According to r²SCAN, Pb substituting for Ga in InGaSSe in P-6m2 (25% Pb) has a computed gap between filled and empty levels of 0.000 eV.

At the GGA-PBE level, the (110) GaSb-I surface (17.6-Å-thick slab) shows an electron affinity of 4.08 eV. In the lab, it shows an electron affinity of 4.06 eV (single crystal, (110) face, photoelectric threshold minus gap).